Cs3BaH5 [P-3m1]
functional: LDA
magnetic moment: 0.00 μB/atom

Ba2As [I4/mmm]
functional: r²SCAN+rVV10
magnetic moment: 0.00 μB/atom

Tb2NiN [P6_3/mmc]
functional: PBEsol
remark: 4f moments left out
magnetic moment: 0.00 μB/atom

YZrRe4 [P-3m1]
functional: PBE
magnetic moment: 0.00 μB/atom

H2Si2O3 [P321]
functional: r²SCAN+rVV10
magnetic moment: 0.00 μB/atom

RaPt2 [P6/mmm]
functional: PBE
magnetic moment: 0.00 μB/atom

NiSe2 [P-1]
functional: r²SCAN+rVV10
magnetic moment: 0.00 μB/atom

ZrIr2Zn [Fm-3m]
functional: r²SCAN
magnetic moment: 0.00 μB/atom

CaBeO2 [P3121]
functional: r²SCAN+rVV10
magnetic moment: 0.00 μB/atom

CsPdSi [P4/nmm]
functional: r²SCAN+rVV10
magnetic moment: 0.00 μB/atom

SnTaS2 [P6_3/mmc]
functional: r²SCAN+rVV10
magnetic moment: 0.00 μB/atom

InOCl [P4/nmm]
functional: r²SCAN+rVV10
magnetic moment: 0.00 μB/atom

Cs3Cd2Cl2F5 [I4/mmm]
functional: r²SCAN
magnetic moment: 0.00 μB/atom

NbGaB [Cmcm]
functional: r²SCAN
magnetic moment: 0.00 μB/atom

BiAlO3 [R-3]
functional: r²SCAN+D4
magnetic moment: 0.00 μB/atom

Y2CrO6 [I-42m]
functional: r²SCAN
magnetic moment: 0.00 μB/atom

Ag3VTe4 [P-43m]
functional: r²SCAN+rVV10
magnetic moment: 0.00 μB/atom

NaSrBi [P4/nmm]
functional: r²SCAN
magnetic moment: 0.00 μB/atom

TlHCO2 [Pnna]
functional: r²SCAN
magnetic moment: 0.00 μB/atom

PbHfO3 [I4/m]
functional: r²SCAN
magnetic moment: 0.00 μB/atom

BaLa2MgO5 [I4/mcm]
functional: r²SCAN
magnetic moment: 0.00 μB/atom

Al2TeO6 [P-31m]
functional: r²SCAN+rVV10
magnetic moment: 0.00 μB/atom

BaBAsO5 [P3121]
functional: r²SCAN
magnetic moment: 0.00 μB/atom

ordered Mg0.5Zn0.5O [P3m1]
functional: r²SCAN
magnetic moment: 0.00 μB/atom

CsCl-type HfPt
functional: PBE
magnetic moment: 0.00 μB/atom

LiTa2S4 [P-3m1]
functional: r²SCAN+rVV10
magnetic moment: 0.00 μB/atom

CuZnS2 [P-4m2]
functional: r²SCAN
magnetic moment: 0.00 μB/atom

NaHf4Ru3Au2 [P4/mmm]
functional: r²SCAN
magnetic moment: 0.00 μB/atom

KAg3S2 [R-3m]
functional: r²SCAN
magnetic moment: 0.00 μB/atom

Cu2Zn2S3 [Cm]
functional: r²SCAN
magnetic moment: 0.00 μB/atom

Cu2ZnO4 [I41/amd]
functional: r²SCAN
magnetic moment: 0.00 μB/atom

PaO2F [P-3m1]
functional: PBE
magnetic moment: 0.00 μB/atom